* low-density a-InGaZnO4 (ρ = 4.75 g/cm³), O atom (bonded to 1 In, 1 Ga and 1 Zn; 2.99 Å from the defect) at interstitial H (charge -1; as H on metal; nearest metals In at 1.7 Å, Zn at 3.2 Å, Ga at 3.4 Å, Ga at 3.7 Å and Zn at 3.8 Å): HSE06 on r²SCAN geometries (remark: such values missed their lab check; a learned potential made the glass; usually not the lowest form at this charge) ¹⁷O quadrupole coupling C_Q (eQV_zz/h) -4.73 MHz